crystal & space group & experiment & functional & remark & energy of formation [eV per atom] \\
\hline
PdS$_{2}$ & I4$_{1}$/amd, tetragonal & PdS2 (Pbca): formation enthalpy -81.2 kJ/mol (298 K) & DFT (PBEsol) & doubtful: it includes the strain energy of another functional's geometry & 0.08 \\